r2SCAN+rVV10 predicts that a Sc5SiTe5(20-1) slab (C2/m) has a surface energy of 0.66 J/m2.
r2SCAN predicts that NaZr2Te4 (P2/m) has a magnetic moment of 0.00 μB/atom.
When CdS (P63mc) is measured, the formation enthalpy is -161.9 kJ/mol (greenockite, 298.15 K). r2SCAN gives wurtzite CdS (P6_3mc) a formation energy of -0.81 eV/atom.
r2SCAN+U+rVV10 gives sarcopside-type Ni3(PO4)2 (remark: the magnetic order is undecided) a largest atomic moment of 1.72 μB, a magnetisation of 0.17 T and a lead of parallel spins over the best other order of -5 meV per magnetic atom.